Calculated properties

At the r2SCAN level, Th3Pd2Ge4 [C2/m] shows a volume of 22 Å³/atom.
At the r2SCAN level, cubic calcium nitride shows a volume of 19 Å³/atom.
According to RPBE, the (20-1) surface of cesium ruthenium oxide Cs<sub>4</sub>RuO<sub>4</sub> [#12] (slab: large) (remark: relaxed again to a c axis 9% longer than its try's) has an adsorption energy of OH by RPBE of -0.84 eV, an adsorption energy of OOH by RPBE of 2.00 eV and an adsorption energy of OH less that of OOH by RPBE of -2.846 eV.
According to r2SCAN, Nb16V15SbO80 [Cm] has a net moment of 0.0 μB/atom.
At the the study of adsorption in HSE06 (starting from r2SCAN's structures) level, intermetallic Y<sub>2</sub>Ni<sub>2</sub>Ag(010) [#65] shows an adsorption energy of OH by HSE06 of -1.73 eV, an adsorption energy of Cl by HSE06 of -2.51 eV and an adsorption energy of Cl less that of OH by HSE06 of -0.774 eV.
According to r2SCANh, Al<sub>32</sub>SnGe<sub>15</sub>S<sub>16</sub> [#81] has a net moment of 0.0 μB/atom.
According to derived from HSE06, and from the study of self-trapping (r2SCAN+rVV10, with the carrier's self-interaction removed), with any spin-orbit correction, SrHf(BO<sub>3</sub>)<sub>2</sub> [#148] has a theoretical band gap, with any spin-orbit shift, less the depth of the self-trapped hole's level of 4.84 eV.
According to r2SCAN, AgPb4 [Ccce] has an energy of formation of 0.1 eV/atom.
At the r2SCAN level, half-Heusler HfRuSb(100) shows a surface energy of 1.5 J/m2.
According to r2SCAN, the (121) surface of AuZn4 [I4/m] has a work function of 4.5 eV.
According to r2SCAN with the RPA's correction, a neutral Pd vacancy in PdZn3 [Pm-3m] has an energy of a vacancy of Pd with the RPA's correction of 1.84 eV.
At the HSE06 level, ZnGaSbTe [#160] shows a theoretical least direct gap of 1.31 eV and a theoretical band gap with spin-orbit coupling of 1.06 eV.
At the r2SCAN level, intermetallic MgPtBe<sub>4</sub> [#216] shows a theoretical band gap of 0.4 eV.
According to r2SCAN, intermetallic Mg<sub>5</sub>Ag<sub>3</sub> [#140] has a density of 4.80 g/cm³, an energy above competing phases of 18 meV/atom, a cohesive energy of 2.30 eV/atom and a states at Fermi level of 0.17 per eV per atom.
At the RPBE level, intermetallic HfPtAl(11-21) [#189] shows an adsorption energy of CO by RPBE of -1.518 eV.
According to RPBE, the (10-14) surface of Gd2NiP2 [P63/mmc] has an adsorption energy of whole N2 in RPBE of -0.64 eV.